First-principles data

| crystal | symmetry | case | theory | remark | result |
|---|---|---|---|---|---|
| tetragonal Sr2AtIF2 | P4mm, no. 99 | - | Pollmann-Büttner model on r2SCAN+rVV10, with the ions' screening | - | direct excitonic binding energy corrected for screening by lattice polarization 0.1273 eV; direct-exciton radius r_exc including lattice polarization 9.6 Å |
| RbSr2LaF8 | I4/mmm | temperature: 300, mass of: Rb, mass: 204.0 | Boltzmann equation in PET-MAD, on a structure that the potential relaxed and DFT didn't, with Rb's mass set to 204 | - | coherence fraction κC/κL at 300 K (MLIP, BTE, one element's mass changed) 10 %; four-phonon scattering fraction for heat-carrying phonons at 300 K (BTE, MLIP, one element's mass changed) 6 %; phonon mean free path at 50% cumulative lattice thermal conductivity at 300 K (BTE, machine-learning potential, one element's mass changed) 34.8 nm |
| cubic Hf2MoTc | Fm-3m, no. 225 | - | PBEsol | - | ρ(300 K) for 8 nm × 8 nm wire 21.1 micro-ohm cm |
| Nd3Th2C4 | Immm | - | r2SCAN | 4f moments left out | maximum local magnetic moment 0.06 Bohr magnetons; net magnetization 0.05 T; absolute value of the spin polarization at EF 2 % |
| hexagonal Li2BaPt3P3 | P-6m2, no. 187 | wavelength: 532, thickness: 10 | PBEsol | - | colour coordinate b* 10; chroma in the L*a*b* color space 11; solar absorptance αs (flat surface) 43 %; daylight transmittance at a film thickness of 10 nm 34 %; width of the spectral range with hyperbolic behavior 0.00 eV; difference in %R between polarizations (λ = 532 nm) 9 points |
| layered perovskite NaLaTiO4 | - | - | r2SCAN | - | net magnetic moment μ 0.00 μB per atom |
| monoclinic RbIBrCl | Cm, no. 8 | - | r2SCAN+rVV10 | - | lowest optical phonon frequency ω_opt(Γ) 55 cm^-1; maximum zone-center phonon frequency with LO-TO splitting 257 cm^-1 |
| tetragonal Ba(N3)Cl | I-4m2, no. 119 | - | r2SCAN | - | net magnetic moment μ 0.00 μB per atom |
| monoclinic RbAg2CuTe2 | C2/m, no. 12 | - | HSE06 | - | calculated direct band gap 1.13 eV |
| Tl2TeCl6 | Fm-3m | - | r2SCAN+rVV10 | - | net magnetic moment μ 0.00 μB per atom |
| monoclinic ThCBr | C2/m, no. 12 | - | r2SCAN+rVV10 | - | ΔEf -1.25 eV atom⁻¹ |
| wurtz-kesterite Ag2ZnSiS4 | - | - | r2SCAN | - | net magnetic moment μ 0.00 μB per atom |